scalar-relativistic PBE0 gives an isolated pair of neutral Ne and Sn atoms (lowest electronic state found, classical scattering by the repulsive part of the potential, by centre-of-mass energy) (remark: not checked against measurements) a diffusion cross section at 100 eV of 3.45 Å², a diffusion cross section at 300 eV of 2.06 Å², a diffusion cross section at 1000 eV of 1.00 Å² and a diffusion cross section at 3000 eV of 0.472 Å². HSE06 gives an O vacancy defect (VO) in hexagonal lanthanum oxide (charge -1, spin 1/2, on the O site with 6 La at a mean 2.73 Å, about C3v symmetry, nucleus: La with 6 O at 2.37 to 2.85 Å, 3.72 Å from the atom with the most spin, mean of 3 alike) (remark: this charge is never the stable one; the defect's images may have set the spin's place) a net spin within the atom's Voronoi cell of 0.079 electrons, a local s-channel spin population (PAW-sphere projection) of 0.001 electrons, a l = 1 component of the spin population in the atom's PAW sphere of 0.003 electrons, a Nd↑ − Nd↓ in the atom's PAW sphere of 0.028 electrons and a f-electron spin density integrated over the atomic PAW sphere of 0.008 electrons. HSE06 + Boltzmann transport with a constant relaxation time predicts that B2 ruthenium aluminide in Pm-3m (relaxed using the r2SCAN functional) (remark: the same calculation in r2SCAN missed its lab check on Hall coefficients for a constant mean free path) has a 295 K ordinary Hall coeff. (low field, − for electrons, + for holes) of 1.17 ×10⁻¹⁰ m³/C. optB88-vdW//rev-vdW-DF2 gives the reaction MoCp2Cl2* + Si(CH3)3* → MoCp2Cl* + SiCl(CH3)3* on Mo(110) (remark: the same calculation in rev-vdW-DF2 missed its lab check; the barrier may be far too high, as the path may not begin at the reactant's lowest pose) an energy barrier measured from the isolated adsorbed reactants of 2.76 eV. ωB97M-V//r²SCAN+rVV10 gives PH3 adsorbed on the hydroxylated (10-10) surface of wurtzite ZnO carrying 3.0 terminal OH, 3.0 bridging OH and 3.0 H2O per nm² (molecular adsorption, coverage 0.75 nm⁻²) (remark: not checked against measurements) an adsorption energy (negative if bound) of -0.34 eV. ωB97X-D3(BJ) (ωB97X-V for some structures) gives a gas-phase ligand-exchange intermediate (reactants MoOF4 + AlH(CH3)2, products MoH(O)F3 + Al(CH3)2F) (spin multiplicity 1, containing both the breaking and the forming bonds) a ΔS with respect to the free reactants at 298 K and 1 bar of -165.2 J/(mol K). r2SCAN predicts that an In atom (neighbours O at 2.12, 2.15, 2.16, 2.24, 2.29 and 2.32 Å; nearest metal Ga at 3.02 Å; 2.46 Å from the defect) at interstitial H (charge +1; as a hydroxyl; nearest metals Zn at 2.4 Å, In at 2.5 Å, In at 2.8 Å, Ga at 2.9 Å and Zn at 2.9 Å) in amorphous In-Ga-Zn oxide (In:Ga:Zn = 1:3:2) (remark: not checked against measurements; a learned potential made the glass; without the cell's charged background, about 0.2 eV higher per unit of positive charge; with the core hole its sign may differ) has an initial-state In 1s core-level shift (CLS) from the mean In binding energy in the defect-free film of 0.33 eV and an initial-state In 1s core-level shift (CLS) from the same atom's binding energy in the pristine structure of 0.33 eV. LDA predicts that polar orthorhombic (Pca21) ZrO2 with Mg on 3.12% of the cation sites and compensating vacancies on 1.56% of the O sites ((001) film at -3% biaxial strain, one quasi-random Zr31MgO63 cell, lowest unconstrained path found for polarization reversal in 32 formula units) (remark: not checked against measurements; the path passes a structure below both polar states) has a polarization switching barrier of 25.4 meV per formula unit.